Calculated properties

When a two-dimensional crystal of NbMoReS$_{6}$ is calculated with HSE06, the EA is 4.51 eV.